DFT results

| crystal | symmetry | system | method | remark | E_vac − E_CBM [eV] |
|---|---|---|---|---|---|
| CuHg2InSe4 | Cm | (010) surface, 4.2 Å film | DFT (PBEsol) | - | 3.98 |
| KHgTlTe(110) surface | F-43m | 11.3 Å slab | vdW-DF-cx | doubtful: the cells may differ in a second way, such as a distortion that only some of them made, so their differences needn't come from the stated change | 2.13 |
| InAl3AsSb3(010) surface | Cm | 6.5 Å slab | DFT (PBEsol) | - | 4.91 |
| Na2TlPO4(100) surface | I-42m | 5.6 Å slab | PBEsol+D3(BJ) | - | 2.03 |
| Ag2ZrCl6(0001) surface | R-3 | 5.8 Å slab | TASK | - | 4.02 |
| Rb2TeAt6(101) surface | I4/m | 20.2 Å slab | HSE06 hybrid DFT | - | 4.15 |
| Tl2HSBr | - | (100)-oriented slab, approximately 12 Å thick, indexed in the ordered unit cell, with K on the outermost Tl sites | HSEsol | - | 2.48 |
| TeS2 | C2 | 2D form, number of layers: 2 | sX-LDA | - | 4.08 |
| Mg2GeSe4 | I-42m | (101) surface, 15.7 Å film | WC | - | 4.24 |
| Mg2Zn3Se4Te(11-20) surface | R3m | 8.2 Å slab | DFT (PBEsol) | - | 3.73 |
| Ba2CaFeO6(110) surface | Fm-3m | 5.8 Å slab | DFT (PBEsol) | - | 4.39 |
| clinopyroxene CaZnGe2O6 | C2/c | (001) surface, 10.5 Å film | DFT (PBEsol) | - | 3.83 |
| ZrBrCl | P21/m | 2D form, 1 monolayer | DFT-LDA | - | 4.21 |
| K2S2O5 | P21/m | (010) surface, 6.1 Å film | DFT (PBEsol) | - | 2.26 |
| BaHfSe3(110) surface | Cmcm | 10.0 Å slab | HSE06 hybrid DFT | - | 3.45 |
| Rb4KF5(100) surface | I4/m | 8.8 Å slab | SCAN+rVV10 | - | 0.47 |
| ZnV2O6(110) surface | Amm2 | 7.4 Å slab | DFT (PBEsol) | - | 5.62 |
| ScAgTe2(101) surface | P-421m | 15.1 Å slab | r2SCAN meta-GGA | - | 4.34 |
| Li3Tl2Br5(010) surface | C2/m | 8.3 Å slab | DFT-LDA | - | 2.84 |
| Sr2AgO2Br(11-20) surface | R-3m | 4.0 Å slab | r2SCAN meta-GGA | - | 1.42 |
| Si2CSn(100) surface | Fmm2 | 12.8 Å slab | DFT (PBEsol) | - | 4.16 |
| TiBr2 | C2/m | 2D form, 1 monolayer | DFT-LDA | - | 4.21 |
| BaS3(100) surface | Aea2 | 10.3 Å slab | HISS+SOC | - | 2.60 |
| In3GaP2Sb2(11-20) surface | R3m | 6.5 Å slab | HSE06 hybrid DFT | - | 4.35 |
| HfSnPtS6 | - | 2D form | DFT (PBEsol) | - | 4.97 |
| CoO8Cl2 | - | substitutional sulfur impurity at the chlorine site (S_Cl) in a sheet, sublattice concentration 1/6 | r2SCAN meta-GGA | doubtful | 7.59 |
| BaAu2P4(100) surface | Fddd | 4.9 Å slab | HSE06 hybrid DFT | - | 3.33 |
| LiInI4O12 | - | substitutional tin impurity at the iodine site (Sn_I) (site 2 of 2) in a sheet, sublattice concentration 1/8 | r²SCAN+D3(BJ)-ATM | doubtful | 6.03 |
| Cs2PdS2 | Cmc21 | (110) surface, 10.6 Å film | HSE03 | - | 1.15 |
| ScCuSnSe2Te(010) surface | Cmcm | 13.4 Å slab | r2SCAN meta-GGA | - | 3.94 |
| CsKCd2Sb2(11-20) surface | P-3m1 | 9.6 Å slab | PBEsol+D3(BJ) | - | 2.86 |
| Ca2AgAuAs2(11-20) surface | P-6m2 | 4.4 Å slab | HSE06 hybrid DFT | - | 3.21 |